Computed values

PBEsol on HSE06 geometries predicts that the point defect V(O) in HfO₄Zr (space group Pc, #7) (polar orthorhombic phase, Hf and Zr in alternate (001) planes, charge -1, spin 1/2, on the O site with 2 Hf and 2 Zr at a mean 2.19 Å, about C1 symmetry, nucleus: Zr with 6 O at 2.10 to 2.42 Å, with the most spin) (remark: not checked against measurements; the sign means little, as η is near 1) has a ⁹¹Zr quadrupole coupling constant CQ of -16.2 MHz.
HSE06 gives C on O's site next to a vacancy of O in monoclinic ZrO2 (space group P21/c) (charge -1, spin 1/2, on the O site with 4 Zr at a mean 2.21 Å and the O site with 3 Zr at a mean 2.09 Å, about C1 symmetry, nucleus: Zr with 6 O at 2.04 to 2.28 Å, with the most spin) (remark: not checked against measurements) a ⁹¹Zr quadrupole coupling constant CQ of -49.9 MHz and an EFG asymmetry parameter η of 0.69.